1. amorphous SiO2 with 4.1 OH per nm², band of the symmetric Si-O stretch of O bonded to Mo and Si (mixed with the Si-O stretch of O bonded to Mo and Si; Mo-O stretch of O bonded to Mo and Si; one mode per cell) at the reacting site after the step O-H* + (O)2MoCl3* → (O)3MoCl2* + HCl (earlier: MoCl5 binds at O-H and loses Cl as HCl, then the grafted group loses Cl as HCl to another O-H), 1.5 nm² cell: PBEsol (remark: one small patch, and a learned potential made the glass; the product may have lower forms) mean length of the stretching bonds 1.648 Å